Q: What does r2SCAN give for the point defect Zr_Hf in HfTaMn2 in P4/mmm (1/8 substitution)?
A: The substitution energy E_sub is 0.26 eV.